| Compound | Space group | Case | Method | Lowest q = 0 optical phonon frequency ν_opt (minus sign if imaginary) [cm⁻¹] |
|---|---|---|---|---|
| 2H-gallium antimonide | - | ε_biax = -0.5% in the (0001) plane | PBEsol | 37.59 |
| HfSSe | P3m1 | -1% uniaxial strain along [11-20] | PET-OMAD-S+D3(BJ) (machine-learned potential) | 113.0 |
| rock-salt zirconium nitride | - | ε_biax = +1.5% in the (110) plane | PBEsol | 458.2 |
| hexagonal close-packed iridium | - | ε_biax = -3% in the (0001) plane | MEAM (force field) | 141.5 |
| Co4 Mn2 Ni1 O8 Pd1 | C2/m | - | MACE-MPA-0 (machine-learned potential) | -51.51 |
| Ca1 H6 K1 Lu1 | P-6m2 | - | PBEsol | -708.6 |
| Al2 La1 O6 Y1 | R3 | - | MACE-MPA-0 (machine-learned potential) | 123.8 |
| La2ScAlS6 | P4/mmm | - | SevenNet-l3i5+D3(BJ) (machine-learned potential) | -114.7 |